{"formula": "rhombohedral CdBa2TeO6", "sg": "No. 148", "xc": "Meep, on r²SCAN with the gap of HSE06", "extinction ratio of the wire-grid polarizer at 193 nm [dB]": 6.8, "TM transmittance of the wire grid at 193 nm [%]": 65}
{"formula": "rhombohedral ordered Mg0.5Cd0.5Te0.5Se0.5", "sg": "No. 160", "xc": "Meep, on r²SCAN with the gap of HSE06", "extinction ratio of the wire-grid polarizer at 193 nm [dB]": 27.7, "TM transmittance of the wire grid at 193 nm [%]": 28}
{"formula": "rhombohedral InCdAsS", "sg": "No. 160", "xc": "Meep, on r²SCAN with the gap of HSE06", "extinction ratio of the wire-grid polarizer at 193 nm [dB]": 25.0, "TM transmittance of the wire grid at 193 nm [%]": 29}
{"formula": "CdZnSb2", "sg": "P212121", "xc": "Meep, on r²SCAN+rVV10 with the gap of HSE06", "extinction ratio of the wire-grid polarizer at 193 nm [dB]": 11.7, "TM transmittance of the wire grid at 193 nm [%]": 29}
{"formula": "Nd2Co2Al", "sg": "Immm", "case": "gap: HSE06, wavelength: 193, period: 100, width: 30, height: 150", "xc": "Meep, on PBEsol", "extinction ratio of the wire-grid polarizer at 193 nm [dB]": 15.4, "TM transmittance of the wire grid at 193 nm [%]": 27}
{"formula": "monoclinic lutetium rhenium oxide (Lu5Re2O12)", "sg": "No. 12", "xc": "Meep, on r²SCAN with the gap of HSE06", "extinction ratio of the wire-grid polarizer at 193 nm [dB]": 14.1, "TM transmittance of the wire grid at 193 nm [%]": 46}
{"formula": "Y2Pd3Sn5", "sg": "Cmc21", "xc": "Meep, on r²SCAN", "extinction ratio of the wire-grid polarizer at 193 nm [dB]": 16.0, "TM transmittance of the wire grid at 193 nm [%]": 29}
{"formula": "cubic barium nickel uranium oxide (Ba2NiUO6)", "sg": "No. 225", "case": "gap: own, wavelength: 193, period: 100, width: 30, height: 150", "xc": "Meep, on r²SCAN+U", "extinction ratio of the wire-grid polarizer at 193 nm [dB]": 15.3, "TM transmittance of the wire grid at 193 nm [%]": 44}